K3AgH4 (Imm2) | EV93 | me* 0.79 m₀